## scheelite-type RbTcO<sub>4</sub>
hybrid DFT (HSE06) results
computed band gap: 4.93 eV

## La3Mo2O10 (space group P1)
r2SCAN+U, with HSE06's ε∞ results
static dielectric constant: 23.8